An F atom (in C5HF6O2; bonded to C; one of 6 alike) of reacted hexafluoroacetylacetone (enol) (split into C5HF6O2 (on Hf) and H (on O)) on hydroxylated (001) surface of monoclinic HfO$_{2}$ with 7.6 bridging OH groups per nm² (adsorption density 0.95 nm⁻²) was studied in r2SCAN ΔSCF on r2SCAN+rVV10 geometries (remark: its lab check passed, but had no case like this; other products may be lower), where its F 1s binding energy (referenced to the vacuum level of the adsorbate-free surface, calibrated to one measured line) equals 693.22 eV. An F atom (bonded to Ti of the surface) of the adsorbed product of the step WF6 → WF5* + F* on bare (100) face of TiN (adsorption density 0.86 nm⁻²) was studied in PBEsol ΔSCF on r2SCAN+rVV10 geometries (remark: its lab check passed, but had no case like this; the program warned about the relaxation's electronic state; the product may have lower forms), where its F 1s BE (vs. E$_{F}$, one-point calibration to experiment) equals 683.89 eV. An added F atom (bonded to 2 Si at 1.78 to 1.81 Å with an angle of 157°; at the Si0.75Ge0.25/SiO2 interface at the channel's upper face) at an O vacancy with added F (charge +1; at the Si0.75Ge0.25/SiO2 interface at the channel's upper face) in a stack of HfO$_{2}$/SiO$_{2}$/Si$_{0.75}$Ge$_{0.25}$(001) (channel strained to Si) was studied in r2SCAN ΔSCF on HSE06 geometries (remark: atoms' shifts narrowly missed their lab check; one small model of the interface; the alloy is an ordered stand-in; a final state kept from drawing electrons into an empty level), where its F 1s core-level energy below the Si$_{0.75}$Ge$_{0.25}$ valence band maximum, with one-point calibration to experiment equals 688.04 eV. An added F atom (bonded to 5 Ti at 2.18 to 2.41 Å; in the electrode's outer plane) at F on N's site (in the electrode's outer plane) in a stack of monoclinic ZrO2(010) between TiN(001) electrodes with 5.5 more O per nm² was studied in PBEsol ΔSCF on r2SCAN geometries (remark: atoms' shifts narrowly missed their lab check; one small model of the interface; the oxide's binding energies are probably too high), where its Fermi-level-referenced F 1s binding energy (calibrated with one measured line) equals 685.53 eV. Within PBEsol ΔSCF on r2SCAN+rVV10 geometries, a surface F atom (bonded to Si, and to Hf of the adsorbate; 0.1 Å above the adsorbate-free surface's top heavy atom) beside intact adsorbed HfCp(NMe2)3 on F-terminated Si(100)-(2×1) (one F per dimer atom) (adsorption density 0.85 nm⁻²) (remark: its lab check passed, but had no case like this; partly dissociated, with a bond stretched by over 18%; at best metastable, as a reacted form is lower) is found to have a F 1s binding energy (referenced to the vacuum level of the adsorbate-free surface, calibrated to one measured line) of 690.70 eV. An F atom (in F5W; bonded to W, and to Si of the surface) of reacted WF6 (split into F5W (on Ge and Si) and F (on Si)) on clean, dimerized Si$_{0.5}$Ge$_{0.5}$(100) with p(2x2) dimer buckling (adsorption density 0.82 nm⁻²) was studied in r2SCAN ΔSCF on r2SCAN+rVV10 geometries (remark: its lab check passed, but had no case like this; one random arrangement of the alloy; other products may be lower; less sure, as electrons probably drifted into a level that the hole pulls down), where its F 1s binding energy (referenced to the vacuum level of the adsorbate-free surface, calibrated to one measured line) equals 691.07 eV. Within PBEsol ΔSCF on r2SCAN+rVV10 geometries, a surface F atom (bonded to 3 Zn; 1.8 Å below the adsorbate-free surface's top heavy atom) beside reacted ClF3 (split into ClF2 (on O and Zn) and F (on Zn)) on fluorinated hexagonal (wurtzite) ZnO(10-10) with a surface F density of 11.9 nm⁻² (adsorption density 0.75 nm⁻²) (remark: its lab check passed, but had no case like this; the surface is metastable, as it has a lower form; other products may be lower) is found to have a F 1s binding energy (referenced to the vacuum level of the adsorbate-free surface, calibrated to one measured line) of 691.53 eV. Within HSE06 ΔSCF on r2SCAN+rVV10 geometries, a surface F atom (bonded to Al; 0.1 Å below the adsorbate-free surface's top heavy atom; one of 4 alike) beside intact adsorbed acetic acid on F/AlN(0001) at θ = 0.75 F per surface Al (adsorption density 1.00 nm⁻²) (remark: its lab check passed, but had no case like this; the slab has an unscreened polarization field; the slab's own field lowers the top's lines by roughly 0.55 eV against the substrate's; a bond of the surface opens) is found to have a F 1s binding energy (referenced to the vacuum level of the adsorbate-free surface, calibrated to one measured line) of 690.39 eV.